Simulation summary

Compound, Case, Method, Remark, Result
amorphous SiO2 with a surface Si-CH3 density of 4.1 nm⁻², "N atom (in a molecule with no bond to the surface; bonded to H and 2 C; donating an H bond to O) of intact adsorbed imidazole, θ = 0.69 nm⁻²", PBEsol ΔSCF on r2SCAN+rVV10 geometries, "its lab check passed, but had no case like this; one small patch, and a learned potential made the glass", N 1s core-electron binding energy (CEBE) from the adsorbate-free substrate's vacuum level on a scale anchored to one measured line 405.10 eV
amorphous Si3N4 with 4.3 NH2 and 4.3 NH per nm², "surface N atom (bonded to N and 3 Si; 2.5 Å below the adsorbate-free surface's top heavy atom) beside reacted XeF2 (split into Xe (with no bond to the surface) and 2 × F (on Si)), coverage 0.86 per nm²", PBEsol ΔSCF on r2SCAN+rVV10 geometries, "its lab check passed, but had no case like this; one small patch, and a learned potential made the glass; the surface is metastable, as it has a lower form; other products may be lower", N 1s core-electron binding energy (CEBE) from the adsorbate-free substrate's vacuum level on a scale anchored to one measured line 403.73 eV; N 1s BE shift from the substrate signal 2.56 eV